Simulation summary

Compound; Space group; Case; Functional; Remark; Result
reaction Ru(tmm)(CO)3* → Ru(CH2C(CH)CH2)(CO)3* + H* on Al-terminated RuAl(100) precovered with 22.3 Ru per nm²; -; 1.61 nm² cell, tmm: trimethylenemethane; harmonic transition-state theory on r²SCAN+rVV10//rev-vdW-DF2; "the same calculation in rev-vdW-DF2 missed its lab check on clean surfaces' barriers; the program warned about an electronic state; the search may have missed a lower arrangement of the layer; may be too fast, as any rise to the separated fragments isn't counted"; log10 of the reaction probability per collision from the gas (300 °C) 0.0
hydroxylated m-ZrO2(-111) at a bridging OH coverage of 4.5 nm⁻²; -; W atom (bonded to 6 C) of intact adsorbed W(CO)6, at a coverage of 0.75/nm²; r²SCAN+rVV10; -; "shortest bond length W-C 2.02 Å; longest bond length W-C 2.06 Å; height above the adsorbate-free surface's top heavy atom 3.4 Å"
amorphous multicomponent oxide with In, Ga and Zn cations in a mole ratio of 2:1:3; -; Zn atom (bonded to 4 O at 1.88 to 2.14 Å), undefected host, quenched structure no. 3; LAK on r²SCAN geometries; "such values missed their lab check; a learned potential made the glass"; quadrupole coupling C_Q of ⁶⁷Zn -29.4 MHz
TiSi2O6 with an amorphous structure; -; one NH3 molecule; transition-state theory on r²SCAN on r²SCAN+rVV10 geometries; "not checked against measurements; a learned potential made the glass; may hold only below about 10^-7 Pa; uncertain by an order of magnitude or more; a real film may be far more permeable; in some cells one of the path's saddles is unconfirmed, so the barrier may be too low, or a lower path may be missing, or counted from a lower form of the glass"; log10 of the permeability in mol/(m s Pa) (dilute gas, 25 °C, median over 5 cells) -27.3
amorphous SiO2 with 4.1 OH per nm²; -; "band of the C-C stretch of CH3 bonded to C (mixed with the N-C stretch of CH2 bonded to C and N; the lower in wavenumber of 2 such; one mode per cell) at the reacting site before the step (O)2Hf(NEtMe)2* + H2O → (O)2Hf(NEtMe)(OH)* + HNEtMe (earlier: Hf(NEtMe)4 binds at O-H and loses NEtMe as HNEtMe, then the grafted group loses NEtMe as HNEtMe to another O-H), 1.5 nm² cell"; r²SCAN+rVV10; one small patch, and a learned potential made the glass; "mean length of the stretching bonds 1.525 Å; Cartesian force constant between the bond's two atoms (along the bond) 17.6 eV/Å²; share of the named motion in the band 32 %"
polar orthorhombic (Pca21) ZrO2 with Zn on 3.12% of the cation sites and compensating vacancies on 1.56% of the O sites; -; (001) film at +2% biaxial strain, one quasi-random Zr31ZnO63 cell, uniform polarization reversal with the polar and spacer layers swapping roles; r²SCAN+rVV10; -; "mean travel of the anions relative to the cations 0.484 Å; effective charge of an anion over its travel -1.89 e"
substitutional rhodium on an tantalum site in a-TaN; -; average over sites; PBEsol on r²SCAN geometries; "not checked against measurements; a learned potential made the glass; only 1 site gave a value; sites were chosen for an easy hop of the host's atom"; activation energy of the vacancy hop relative to Ta's own (barrier difference less binding) -1.00 eV
the gas-phase protolysis Ni(EtCp)2 + HCOOH → Ni(EtCp)(HCOO) + EtCpH; -; EtCpH: 1-ethylcyclopentadiene; transition-state theory with Eckart tunneling on r²SCAN-D4//ωB97X-D3(BJ); the same calculation in ωB97M-V missed its lab check on rates; "log10 of the rate constant in cm³ molecule⁻¹ s⁻¹ (100 °C, high-pressure limit) -20.9; log10 of the rate constant in cm³ molecule⁻¹ s⁻¹ (200 °C, high-pressure limit) -19.6; log10 of the rate constant in cm³ molecule⁻¹ s⁻¹ (300 °C, high-pressure limit) -18.8; log10 of the rate constant in cm³ molecule⁻¹ s⁻¹ (400 °C, high-pressure limit) -18.2"
amorphous In-Ga mixed oxide with a molar In-to-Ga ratio of 1:2; -; "O atom (bonded to 2 In and 2 Ga; 4.00 Å from the defect) at interstitial H (charge -1; as H on metal; nearest metals In at 1.8 Å, Ga at 2.3 Å, Ga at 2.5 Å, In at 3.0 Å and In at 3.1 Å)"; LAK on r²SCAN geometries; "such values missed their lab check; a learned potential made the glass; usually not the lowest form at this charge"; quadrupole coupling C_Q of ¹⁷O -2.88 MHz
amorphous multicomponent oxide with In, Ga and Zn cations in a mole ratio of 1:3:2; -; "Ga atom (bonded to 4 O; 3.91 Å from the defect) at an O vacancy (charge 0; the missing O was bonded to 2 Ga and 2 Zn; nearest metals Zn at 1.5 Å, Ga at 1.5 Å, Zn at 2.3 Å, Ga at 2.3 Å and Ga at 3.5 Å)"; HSE06 on r²SCAN geometries; "such values missed their lab check; a learned potential made the glass"; quadrupole coupling C_Q of ⁷¹Ga -3.1 MHz
short-circuited Pt(111)/Hf0.5Zr0.5O2(111)/Pt(111) capacitor with the film in the ferroelectric Pca2_1 phase; -; 6 cation planes thick, ordered alloy, fcc Pt strained to fit the film, abrupt single-domain model, polarization counted from cubic fluorite, polarized from bottom to top, with one O vacancy just above cation plane 4 from the bottom (by its place in the cubic fluorite), on a site that is threefold in the bulk, one per 45 Å², neutral cell; RPBE on r²SCAN+rVV10 geometries; "not checked against measurements; an electrode reconstructed; includes a local reversal of the film's polarization; the defect may be spread over several sites; includes a change in the film far from the defect; includes a slide or shear of the stack; includes the electrode's rearranging"; vacancy formation energy (relative to O2 at 0 K, uncorrected) 3.46 eV
amorphous In-Zn mixed oxide with a molar In-to-Zn ratio of 1:5; -; "H atom (neighbours Zn at 1.69 Å (which has 3 O), Zn at 1.72 Å (3 O); nearest O at 2.87 and 2.95 Å) at an O vacancy holding one H (charge +1; as H on metal; the missing O was bonded to 1 In and 3 Zn; nearest metals Zn at 2.0 Å, Zn at 2.2 Å, In at 2.6 Å, Zn at 2.7 Å and Zn at 3.2 Å)"; HSE06 on r²SCAN geometries; "such values missed their lab check, which had only other elements; a learned potential made the glass"; "quadrupole coupling C_Q of ²H 0.050 MHz; field-gradient asymmetry η 0.61"
Ni2Al3; P-3m1; Mg on Ni's site; RPBE on r²SCAN geometries; not checked against measurements; solution energy (against bulk Mg and bulk Ni) 2.51 eV
amorphous multicomponent oxide with In, Ga and Zn cations in a mole ratio of 5:1:6; -; "O atom (neighbours Zn at 1.90 Å (which has 3 O), Zn at 1.91 Å (3 O), Zn at 1.98 Å (5 O), In at 2.23 Å (5 O); 3.08 Å from the defect) at an O vacancy (charge +2; the missing O was bonded to 4 Zn; nearest metals Zn at 2.5 Å, Zn at 2.6 Å, Zn at 2.6 Å, Zn at 2.9 Å and Zn at 3.0 Å)"; DFT-r2SCAN; "not checked against measurements; a learned potential made the glass; without the cell's charged background, about 0.2 eV higher per unit of positive charge; with the core hole its sign may differ"; "initial-state O 1s binding-energy shift (relative to its element's mean in the defect-free film) 0.51 eV; initial-state O 1s binding-energy shift (relative to the same atom without the defect) 0.39 eV"
amorphous Ga-Zn mixed oxide with a molar Ga-to-Zn ratio of 5:1; -; "Ga atom (bonded to 5 O; 3.38 Å from the defect) at an O vacancy with one H 2.9 Å away (charge -1; as H on metal; the missing O was bonded to 3 Ga; the metals nearest to the vacant site are Ga at 1.6 Å, Ga at 1.6 Å, Ga at 2.1 Å, Ga at 3.4 Å and Ga at 3.4 Å)"; DFT-r2SCAN; "not checked against measurements; a learned potential made the glass; metals trap two of the electrons; without the cell's charged background, about 0.2 eV higher per unit of positive charge; with the core hole its sign may differ"; "initial-state Ga 1s binding-energy shift (relative to its element's mean in the defect-free film) -0.02 eV; initial-state Ga 1s binding-energy shift (relative to the same atom without the defect) -0.11 eV"
Ta(CH3)3Cl2(a) → Ta(CH2)(CH3)2Cl2(a) + H(a) on Al-terminated Al3Ta(110) predosed to a coverage of 7.2 Cl atoms/nm²; -; 1.4 nm² surface supercell; optB88-vdW//rev-vdW-DF2; "the same calculation in rev-vdW-DF2 missed its lab check on clean surfaces' barriers; the surface itself rearranges; the layer rearranges into a lower form than its reference; the layer has a lower arrangement that the search missed; counts from the reactant's rearranged layer; may include a further rebuilding of the surface; a lower path may have been missed"; activation barrier from the adsorbed reactant 1.74 eV
Ti5Si3; P63/mcm; B migration by the interstitial mechanism; RPBE on rescaled r²SCAN geometries; not checked against measurements; "migration barrier for diffusion along [001] (without zero-point energy) 2.73 eV; migration barrier for diffusion along [001] (with zero-point energy from r2SCAN) 2.70 eV"
Ru; P63/mmc; randomly placed In atoms on Ru sites, 12.0 per 100 lattice sites, atoms at rest, averaged over directions; r²SCAN + Kubo-Greenwood on PBEsol geometries; -; "residual resistivity 78.8 μΩ cm; residual resistivity per defect concentration 6.6 μΩ cm per % of sites"
MoO2Br2 adsorbate on Si-terminated Mo3Si(110) bearing 11.8 O atoms nm⁻²; -; 1.35 nm² surface supercell; rev-vdW-DF2; "this method missed its lab check on clean surfaces; the surface itself rearranges; the layer rearranges into a higher form than its reference, and a lower one may exist; it may split as it lands; the layer has a lower arrangement that the search missed"; change in adsorption energy from the clean surface (positive if weaker) 1.21 eV
wurtzite GaN; P63mc; interstitial Mo, charge +3, spin 3/2, about Cs symmetry, nucleus: Ga with 4 N at 1.93 to 2.00 Å, 3.68 Å from the atom with the most spin, mean of 2 alike; r²SCAN on HSE06 geometries; "the isotropic part lacks core polarization; in a test radical the isotropic part was over 25% off the all-electron value"; "isotropic ⁶⁹Ga hyperfine coupling a 18.7 MHz; axial ⁶⁹Ga hyperfine coupling b (A∥ = a + 2b) 1.49 MHz"
amorphous In-Ga mixed oxide with a molar In-to-Ga ratio of 1:5; -; "Ga atom (bonded to 4 O; 3.75 Å from the defect) at interstitial H (charge -1; as H on metal; nearest metals Ga at 1.6 Å, Ga at 2.9 Å, In at 3.4 Å, In at 3.4 Å and Ga at 3.5 Å)"; HSE06 on r²SCAN geometries; "such values missed their lab check; a learned potential made the glass; usually not the lowest form at this charge"; quadrupole coupling C_Q of ⁷¹Ga -15.7 MHz
the gas-phase protolysis Nb(CH3O)3F2 + CH3OH → Nb(CH3O)4F + HF; -; -; ωB97X-D3(BJ); -; "reaction entropy at 298 K and 1 bar -16.2 J/(mol K); zero-point contribution to the reaction enthalpy -6.1 kJ/mol"
B2 Zr1; P6/mmm, #191; cadmium diffusion via vacancies, substitutional on the Zr site, paired with V_Zr; optB86b-vdW on r²SCAN geometries; "not checked against measurements; activation energies built on it missed their lab check"; "migration barrier (within the (001) plane) 5.01 eV; upper bound on the migration barrier (in all three dimensions) 8.47 eV; top of the highest hop in which the guest moves (above the lowest guest-vacancy pair) 0.82 eV"
bare Si(100), with buckled dimers (p(2×2)); -; "band of the C-H stretch of CH3 bonded to N (mixed with the antisymmetric C-H stretch of CH3 bonded to N; the higher in wavenumber of 2 such; one mode per cell) at the reacting site after the step HfCp(NMe2)3 → Hf(C5H5)(NMe2)2* + NMe2*, 1.2 nm² cell"; DFT-PBEsol; the product may have lower forms; mean length of the stretching bonds 1.110 Å